Calculated properties

reaction of H3PO4 with Hf(OH)3–OHf(OH)3 (model compound for HfO2) that cleaves the Hf–O linkage in aqueous solution, 4 additional explicit water molecules, 1 M etchant, pathway in which the metal first binds the incoming group
functional: r2SCAN-D4/SMD//B3LYP-D4
remark: this method missed its lab check; includes the metal's uptake of water; the metal may hold too few waters; forms with a further bridge, which can be much lower, were left out
Gibbs free energy of the reactant complex relative to the separated reactants at 25 °C: -144.6 kJ mol⁻¹
Gibbs free energy of the first transition state (Hf-O bond formation) relative to the separated reactants at 25 °C: -100.7 kJ mol⁻¹
Gibbs free energy of the first intermediate (bond intact, new non-water ligand on the metal) relative to the separated reactants at 25 °C: -157.5 kJ mol⁻¹
free energy of intermediate 2, with the bond unbroken and a new non-aqua ligand on the metal centre, relative to the isolated reactants at 25 °C: -117.8 kJ mol⁻¹
G_rel of the 3rd TS (Hf-O bond-breaking step, T = 25 °C, zero at isolated reactants): -109.5 kJ mol⁻¹
Gibbs free energy of the product complex relative to the separated reactants at 25 °C: -138.6 kJ mol⁻¹

the gas-phase abstraction Sc(Me-amd)3 + H → Sc(CH3NC(CH2)NCH3)(Me-amd)2 + H2, Me-amd: N,N'-dimethylacetamidinate
functional: r2SCAN-D4//ωB97X-D3(BJ)
remark: the same calculation in ωB97M-V missed its lab check on activation energies
enthalpy of activation at 298 K (doublet pathway, from separated reactants): -0.4 kJ mol⁻¹

a CuInP2S6-type monolayer of AgSbP2S6, relaxed from a polar start
functional: r2SCAN+rVV10
remark: not checked against measurements; it has no polar well
thickness measured from the bottom atomic plane to the top atomic plane: 3.41 Å
electrostatic potential difference (top vacuum minus bottom vacuum): 0.000 V

CH3OH* → CH3* + OH* on CO-precovered Ir(111) (3.9 CO/nm²), 1.03 nm² of surface per periodic cell
functional: harmonic transition-state theory on rev-vdW-DF2
remark: this method missed its lab check on clean surfaces' barriers
log₁₀ of the forward rate constant k_f (s⁻¹) at 200 °C: -6.8
log₁₀ of the forward rate constant k_f (s⁻¹) at 300 °C: -3.3
log₁₀ of the forward rate constant k_f (s⁻¹) at 400 °C: -0.8
common logarithm of the rate constant of the back reaction in s⁻¹ per site, at 300 °C and unit coverages: -2.8
log10 of the reactive sticking coefficient at 300 °C, neglecting site blocking by the layer: -15.2

a-InGaZnO (In:Ga:Zn = 3:1:1), In atom (bonded to 6 O; 3.71 Å from the defect) (the higher in coupling of 2 such) at an O vacancy holding one H (charge -1; as H on metal; the missing O was bonded to 2 In, 1 Ga and 1 Zn; nearest metals Zn at 2.0 Å, Ga at 2.1 Å, In at 2.3 Å, In at 2.5 Å and In at 3.2 Å)
functional: HSE06 on r2SCAN geometries
remark: such values missed their lab check, which had only other elements; a learned potential made the glass; it may ionize in a larger cell; metals trap two of the electrons, and in HSE06 such forms are almost never as stable as charge +1
indium-115 quadrupolar coupling C_Q: 223 MHz

NH3 on the (111) surface of rhodium precovered with 3.0 PF3 species per nm², 1.01 nm² of surface per periodic cell
functional: rev-vdW-DF2
net adsorbate charge (Bader partitioning of the electron density): 0.22 e
work-function difference between the surface with and without the adsorbate: -0.55 eV
highest harmonic vibrational frequency of the adsorbate: 3436 cm⁻¹

2H-AlN, oxygen–scandium defect pair (O_N–Sc_Al), charge 0, spin 1/2, about C1 symmetry, nucleus: Al with 3 N at 1.89 to 1.92 Å and 1 O at 1.96 Å, 2.94 Å from the atom with the most spin
functional: hybrid DFT (HSE06)
remark: the isotropic part lacks core polarization
aluminum-27 A-tensor principal value closest to zero: 93.1 MHz
intermediate-magnitude principal value of the ²⁷Al hyperfine tensor: 93.1 MHz
aluminum-27 A-tensor principal value with the largest magnitude: 138 MHz

aminated monoclinic-phase HfO2(001) surface with 3.8 nm⁻² bridging NH2 plus 3.8 nm⁻² bridging OH, band of the O-H stretch of hydrogen-bonded OH bonded to two Hf and Mo (one mode per cell) at the reacting site after the step N-H* + MoO2Cl2 → N-MoO2Cl* + HCl, cell covering 1.1 square nanometres
functional: r2SCAN+rVV10
remark: not checked against measurements; the product may have lower forms
out-of-plane IR intensity per cell: 3.2 km/mol

Mo [Im-3m], interstitial O-O pair, 108-atom host supercell
functional: DFT (r2SCAN)
O–O separation in the most stable configuration found: 2.30 Å

amorphous Ga-Zn mixed oxide with a molar Ga-to-Zn ratio of 2:1, O atom (neighbours Ga at 1.90 Å (which has 4 O), Ga at 1.91 Å (4 O), Zn at 1.97 Å (4 O), Zn at 2.14 Å (5 O)), no defects, quench #6, broadening = 1 eV, energy calibrated to expt. ZnO peak
functional: LAK with a full core hole on r2SCAN geometries
remark: such values missed their lab check; a learned potential made the glass
O K-edge onset energy (σ = 0.25 Mb): 533.18 eV
O K-edge XAS centroid (528–548 eV): 538.68 eV
location of the 1st of 2 maxima in the O K-edge absorption cross-section: 535.0 eV
O K-edge absorption peak energy (2nd of 2 peaks): 544.7 eV

zinc oxide (ZnO) [P63mc], substitutional Cd on the Zn site at a pure-screw threading dislocation (b = c), pure screw, b = [0001] along its own line, minimum-energy core found, single defect in a cell 10.4 Å long along the line
functional: HSE06 on r2SCAN geometries
remark: the same calculation in r2SCAN missed its lab check in Si
defect–dislocation binding energy at E_F = E_V + 0.39 eV, positive for attraction: 1.30 eV
defect–dislocation binding energy at E_F = E_V + 2.42 eV, positive for attraction: 1.14 eV

dication [La(C2HO4)(H2O)7]²⁺ in water, capped square antiprismatic, singlet, ligand bound by 2 carboxyl O, protonated at carboxyl O; ligand, in any protonation state: oxalate
functional: ωB97M-V/SMD//B3LYP-D4 with no outer waters
energy of the highest occupied molecular orbital: -10.440 eV
LUMO eigenvalue (state may have diffuse character): 0.284 eV
continuum-model energy of solvation: -998.9 kJ mol⁻¹
dipole moment about the center of mass: 20.67 D

near-interface O vacancy in the Al-doped HfO2/SiO2/Si(001) gate stack, 0.2 Å into the amorphous HfO2 from interface 3, the second interface of SiO2 with HfO2, total charge +1, reaction: H in the O vacancy → the vacancy + H on a nearby anion
functional: DFT (r2SCAN)
remark: one path at one site in one model; an end point may not be fully relaxed; the products have a lower arrangement; not checked against measurements
E_a,rev: 0.44 eV
reaction energy, ΔE: 1.71 eV

[SnCl2(H2O)] dissolved in water, trigonal pyramidal, spin multiplicity 1
functional: B3LYP-D4/C-PCM with no outer waters
highest normal-mode frequency (harmonic): 3794 cm⁻¹

polar orthorhombic Hf0.5Zr0.5O2 (space group Pca2_1) with 9.38% of the cations replaced by La and 9.38% by V, fully relaxed, one Hf13Zr13La3V3O64 special quasirandom structure (SQS), single-domain, x_1 along the long axis and x_3 along P, with P referenced to fluorite
functional: DFT (LDA)
remark: not checked against measurements; uncertain, as one strain is very soft; functionals disagree widely
piezoelectric coefficient d33: 0.3 pm/V

reaction Al(CH3CH(CH2)CH3)I2* → Al(CH3CH(CH2)CH3)I* + I* on Al/Cu-terminated θ-CuAl2(101)
functional: harmonic transition-state theory on optB88-vdW//rev-vdW-DF2
remark: the same calculation in rev-vdW-DF2 missed its lab check on barriers
log₁₀ of the forward rate constant k_f (s⁻¹) at 200 °C: 12.3
log₁₀ of the forward rate constant k_f (s⁻¹) at 300 °C: 12.3
log₁₀ of the forward rate constant k_f (s⁻¹) at 400 °C: 12.3
common logarithm of the rate constant of the back reaction in s⁻¹ per site, at 300 °C and unit coverages: 11.8
log₁₀ of the surface reaction probability per collision from the gas phase at 300 °C: 0.0

m-ZrO2, lanthanum–titanium defect pair (La_Zr–Ti_Zr), charge 0, spin 1/2, about C1 symmetry, nucleus: Zr with 7 O at 2.02 to 2.36 Å, 2.18 Å from the atom with the most spin
functional: r2SCAN on HSE06 geometries
remark: a lower, rearranged state exists; the isotropic part lacks core polarization; in a test radical the isotropic part was over 25% off the all-electron value
⁹¹Zr anisotropic hyperfine coupling constant b (A∥ = a + 2b): -0.57 MHz

substitutional Pd on the Ni site 3.8 Å below the Ni-terminated δ-Ni2Si(100) surface, crystal axes b, a, c in order of increasing length
functional: RPBE on rescaled rev-vdW-DF2 geometries
remark: the same calculation in rev-vdW-DF2 missed its lab check on pure metals; the clean slab may be magnetic
Pd_Ni defect formation energy (μ_Pd from solid Pd, μ_Ni from ferromagnetic bulk Ni): 0.21 eV

copper (100) (clean starting surface, added chlorine coverage 3.9 nm⁻²), recoil ejection of Cu from the surface, out-of-plane outward kick to Cu, recoil energy 5.417 eV, surface bonds 8 Cu-Cu and 1 Cu-Cl, 1.69 Å below the highest atom, 1.01 nm² cell, T 0 K, one MD run
functional: r2SCAN molecular dynamics
force on copper directed back towards the surface at 137.19 fs: 0.61 eV/Å
force on copper directed back towards the surface at 181.85 fs: 0.33 eV/Å

TiB2 [P6/mmm], Zn migration by the interstitial mechanism
functional: DFT (r2SCAN)
remark: not checked against measurements; may not be converged with the cell's size
highest saddle-point energy along the Zn diffusion path relative to bulk Zn: 10.80 eV

a-InGaZnO (In:Ga:Zn = 1:1:4), O atom (bonded to 1 Ga and 2 Zn; 2.98 Å from the defect) at an O vacancy (charge 0; the missing O was bonded to 2 Ga and 2 Zn; nearest metals Ga at 1.5 Å, Ga at 1.6 Å, Zn at 2.5 Å, Zn at 2.8 Å and Zn at 3.3 Å)
functional: HSE06 on r2SCAN geometries
remark: such values missed their lab check; a learned potential made the glass; includes a lasting rearrangement of the glass; the sign means little, as η is near 1
¹⁷O QCC (C_Q): 4.16 MHz

diffusion of the substitutional Zn–V_Ru complex along the [1-10]-axis Σ3 (111) symmetric tilt grain boundary of RuAl (CsCl type)
functional: RPBE
remark: not checked against measurements
defect segregation energy, E_seg, from the RuAl bulk to the boundary (negative for attraction): -0.99 eV

amorphous Ga2O3, H atom (of a hydroxyl; nearest O at 1.009 and 1.62 Å; its O has Ga at 1.86 Å (which has 4 O), Ga at 1.95 Å (5 O)) at interstitial H (charge +1; as a hydroxyl; nearest metals Ga at 2.4 Å, Ga at 2.4 Å, Ga at 2.6 Å, Ga at 2.7 Å and Ga at 3.4 Å)
functional: HSE06 on r2SCAN geometries
remark: such values missed their lab check, which had only other elements; a learned potential made the glass
²H NMR quadrupolar coupling parameter C_Q: 0.174 MHz
electric field gradient asymmetry parameter: 0.08

Si0.5Ge0.5(100)-(2×1), each dimer atom carrying one H, after 2.4 HCl per nm² have adsorbed, simulation cell with a 1.23 nm² cross-section parallel to the surface
functional: r2SCAN+rVV10
remark: a rebuilt layer, which a real surface needn't reach; from a provisional projection; one random arrangement of the alloy
mean ICOHP of the intact back bonds to Ge, Si before the modification (surface Ge bonded to 1 H of the added atoms): -5.30 eV
mean ICOHP of the intact back bonds to Ge, Si after the modification (surface Ge bonded to 1 H of the added atoms): -5.44 eV

monoclinic ZrO2(010) between TiN(001) electrodes, Ti atom (bonded to 5 N at 2.08 to 2.14 Å and 1 O at 2.09 Å; bonded to the added O; 2.1 Å into the electrode from the electrode's outer plane) at O on N's site (in the electrode's outer plane) in a stack
functional: r2SCAN ΔSCF
remark: atoms' shifts narrowly missed their lab check; one small model of the interface; the stack has a lower, rebuilt form; the stack's own moments are left out
Ti 2p chemical shift relative to the same atom in the absence of the defect: 0.12 eV

Ge-I, vacancy–oxygen defect pair (V_Ge–O_i), total magnetic moment 0 μB for q = 0 and 1 μB for q = -1
functional: HISS
remark: such barriers missed their lab check, and real ones can be far lower
classical thermal barrier for electron capture from the 1D configuration-coordinate model, starting charge state 0: 0.61 eV
E_b (Marcus), electron capture, q = 0: 0.51 eV
E_b (Marcus), hole capture, q = -1: 0.20 eV

Co [Fm-3m], C-O pair (interstitial C and interstitial O), 108-site supercell, 4.31 Å apart, sharing no host neighbours, C beside 6 Co, O beside 6 Co
functional: DFT (r2SCAN)
V_rel(pair) − ΣV_rel(isolated defects): 0.1 Å^3
maximum displacement d_max of the host atoms: 0.17 Å
q_Bader(C): -0.95 e
d_min(C-Co): 1.86 Å
q_Bader(O): -1.16 e
d_min(O-Co): 1.92 Å

gaseous Cr(CO)4(PH3), name: tetracarbonyl(phosphine)chromium
functional: r2SCAN-D4//ωB97X-D3(BJ)
remark: not checked against measurements; the double hybrid and the other functionals disagree
IE_v: 7.84 eV

amorphous In-Zn oxide (In:Zn = 1:1), In atom (bonded to 5 O and 1 H; to 5 O without the defect; 1.92 Å from the defect) at an O vacancy with one H 4.1 Å away (charge -1; as H on metal; the missing O was bonded to 2 In and 2 Zn; the metals nearest to the vacant site are Zn at 1.6 Å, In at 1.8 Å, In at 2.5 Å, In at 3.1 Å and Zn at 3.3 Å)
functional: HSE06 on r2SCAN geometries
remark: such values missed their lab check, which had only other elements; a learned potential made the glass; metals trap two of the electrons, and in HSE06 such forms are almost never as stable as charge +1
indium-115 quadrupolar coupling C_Q: -204 MHz

a-Ta2O5 (4.7 OH/nm²), surface O atom (bonded to H and 3 Ta; 2.5 Å below the adsorbate-free surface's top heavy atom) beside intact adsorbed pyridine, areal coverage of 0.79 per square nanometer
functional: r2SCAN on r2SCAN+rVV10 geometries
remark: one small patch, and a learned potential made the glass; the surface is metastable, as it has a lower form
Bader atomic charge q(O) in the electronic ground state: -1.32 e
Bader charge on core-ionised O, counting the hole's positive charge: -0.86 e

aqueous cleavage of the Si-N bond of SiCl(OH)2-NHSiH3 (a cluster model of nitride with leftover Cl) by HF2⁻ with NH4⁺, 1 M pre-complexed etchant, +3 explicit H2O, associative route
functional: ωB97M-V/SMD//B3LYP-D4
remark: this method missed its lab check
Gibbs free energy of the product complex relative to the separated reactants at 25 °C: -49.0 kJ mol⁻¹

Hf0.5Zr0.5O2 with the antipolar Pbca structure, -1% biaxial strain relative to the polar phase's (011) plane, lowest-energy orientation for this phase, one Hf16Zr16O64 SQS cell
functional: HSE06 on r2SCAN+rVV10 geometries
remark: not checked against measurements
highest occupied level relative to that of the polar Pca2_1 film, aligned at the anions: -0.14 eV
conduction band minimum relative to that of the polar Pca21 film (aligned at the anions): -0.17 eV